Computed values

When WMo3Se4S4 [P3m1] is calculated with r²SCAN + SOC (remark: The undoped crystal's own electrons and holes change the coefficient by 10 μV/K or more up to 10¹⁸ per cm³ at 600 K and up to 10¹⁹ at 900 K, and the second set's often at heavier doping and lower temperature too. Those values hang on the gap, and on giving electrons and holes the same relaxation time. r2SCAN usually makes a gap too narrow. HSE06 gives these bands a gap of 0.90 eV), the ratio of c-axis electrical conductivity to relaxation time at room temperature without doping is 1.8e-06 ×10¹⁸ per Ω m s, the ratio of c-axis electrical conductivity to relaxation time at 600 K without doping is 0.0013 ×10¹⁸ per Ω m s and the ratio of c-axis electrical conductivity to relaxation time at 900 K without doping is 0.016 ×10¹⁸ per Ω m s.